{"compound": "reaction Ti(CH3)2(Cp)* → Ti(CH3)2* + (Cp)* on Si/Ti-terminated C54-TiSi2(131) (axes a < b < c)", "method": "rev-vdW-DF2", "remark": "a much lower path may exist; DFT didn't follow the whole path", "titanium-carbon distance in the activated complex (bond being broken) [Å]": 2.44, "ν‡ (magnitude of the imaginary frequency, fixed slab) [cm^-1]": 52, "net Bader charge of the adsorbate at the transition state [e]": -1.20, "ΔZPE‡ (forward) [eV]": -0.20}